Task: estimate the DFT-HSE06 result for Pt2Pd7 [P-62m].
Answer: calculated bandgap energy 0.0 eV

Q: What does DFT-PBEsol give for neutral Cu on the Y site (Cu<sub>Y</sub>) in Mg<sub>3</sub>Y<sub>3</sub>CuSi<sub>2</sub> [#189] (27-site supercell)?
A: The average DOS within approximately ±0.4 eV of the Fermi level is 0.376 states/eV per atom.

Task: estimate the HISS result for Sr2MnTeO6 [I4/m] (remark: not the ground state).
Answer: calculated bandgap energy 3.1 eV

Q: What does DFT-PBEsol give for LaCoIr [#74]?
A: The bulk modulus is 163 GPa.

Q: What does GAM give for Ga-site Al (Al<sub>Ga</sub>) in AuGa [#62] (1/16 substitution)?
A: The average DOS within approximately ±0.4 eV of the Fermi level is 0.273 states/eV per atom.

Task: estimate the DFT-r2SCAN result for Ru-site Fe (Fe<sub>Ru</sub>) in RuIr<sub>3</sub>Co<sub>3</sub> [#176] (1/4 substitution).
Answer: average DOS within approximately ±0.4 eV of the Fermi level 1.057 states/eV per atom, near-E<sub>F</sub> spin polarization -4.75 % and largest local spin magnetic moment μ<sub>spin</sub> 3.152 μB

Q: What does DFT-PBEsol give for the CoPt<sub>3</sub>Ni<sub>3</sub>(11-20) surface [#160] (d<sub>slab</sub> = 5.3 Å)?
A: The average DOS within approximately ±0.2 eV of the Fermi level is 1.622 states/eV per atom, the near-E<sub>F</sub> spin polarization is -63.85 % and the largest local spin magnetic moment μ<sub>spin</sub> is 2.055 μB.

Q: What does DFT-r2SCAN give for InAl<sub>2</sub>N<sub>2</sub>As [#8]?
A: The a-axis lattice constant is 13.01 angstrom, the lattice constant b is 3.512 angstrom and the unit-cell parameter c is 8.523 angstrom.

Q: What does DFT-r2SCAN give for W<sub>4</sub>Ta<sub>3</sub>Mo<sub>9</sub> [#221]?
A: The average volume per atom is 16 A^3/atom.

Q: What does GAM give for the CsInBr<sub>3</sub>(10-10) surface [#148] (d<sub>slab</sub> = 7.0 Å) (remark: doubtful: it includes the strain energy of another functional's geometry)?
A: The specific surface energy is 0.1 J/m².

Q: What does DFT-HSE06 give for Hf<sub>5</sub>CdSi<sub>4</sub> [#74] (dopants on mutually distant sites) (remark: doubtful: it includes the strain energy of another functional's geometry)?
A: The pair interaction energy E<sub>int</sub> (negative values indicate attraction) is 0.553 eV.

Task: estimate the DFT-r2SCAN result for the (010) surface of Au5Zn2Al2 [C2/m] (6.5 Å film).
Answer: average nearest-neighbour interatomic distance 2.626 angstrom, distance between the top and bottom atomic planes of the slab 4.860 angstrom and minimum nearest-neighbour distance 2.583 angstrom

Task: estimate the DFT-r2SCAN result for the Mg<sub>5</sub>Ni(110) surface [#123] (d<sub>slab</sub> = 6.6 Å).
Answer: work function 3.7 eV

Task: estimate the DFT-HSE06 result for ordered AgCl<sub>0.5</sub>Br<sub>0.5</sub> [#42].
Answer: calculated direct band gap 2.706 eV

Task: estimate the rVV10 result for Pb<sub>16</sub>Sn<sub>8</sub>S<sub>19</sub>BrSe<sub>4</sub> [#8].
Answer: calculated HOMO-LUMO energy gap ΔE<sub>HL</sub> 0.000 eV

Task: estimate the DFT (LDA) result for the Ti<sub>2</sub>Se<sub>3</sub>(10-11) surface [#167] (d<sub>slab</sub> = 10.3 Å).
Answer: average DOS within approximately ±0.2 eV of the Fermi level 0.663 states/eV per atom